First-principles data

crystal  space group  system  method  result
(010)-oriented Ca3Ga5 surface  Cmcm, No. 63  outermost layer 2 Ca, subsurface 2 Ga  DFT-r2SCAN  change in distance of the outermost Ca atoms from the slab midplane on relaxation 0.05 Å
wilkmanite (trinickel tetraselenide)  C2/m, No. 12  (001)-oriented surface, outermost layer Se, subsurface Ni  DFT-r2SCAN  change in distance of the outermost Se atoms from the slab midplane on relaxation 0.04 Å
(010)-oriented BaZn2O3 surface  Immm, No. 71  outermost layer BaZn2O3, subsurface BaZn2O3  DFT-r2SCAN  change in distance of the outermost Ba atoms from the slab midplane on relaxation -0.09 Å; change in distance of the outermost Zn atoms from the slab midplane on relaxation -0.05 Å
TmCd3  Cmcm  (001) surface, ending in TmCd3 over TmCd3  DFT-r2SCAN  change in distance of the outermost Tm atoms from the slab midplane on relaxation -0.06 Å; change in distance of the outermost Cd atoms from the slab midplane on relaxation 0.14 Å